DFT results

Compound	System	Theory	Remark	Segregation energy from a substitutional site in bulk NiAl (negative if bound) [eV]
S substituting for Ni at the Σ5 (310)[001] symmetric tilt grain boundary in CsCl-type NiAl	substituting on the most compressed Ni site, one solute atom per 0.78 nm²	r2SCAN meta-GGA	not checked against measurements; the solute relaxes over 1 Å off that site	-0.97